Simulation summary

formula	space group	theory	result	lab value
orthorhombic CaO3Sn	-	hybrid DFT (HSE06)	calculated least direct gap 4.28 eV; calculated band gap with spin-orbit coupling 4.18 eV	optical gap 4.44 eV (perovskite)
monoclinic Ag2GeHgS3Se	Cm	hybrid DFT (HSE06)	calculated least direct gap 1.10 eV	-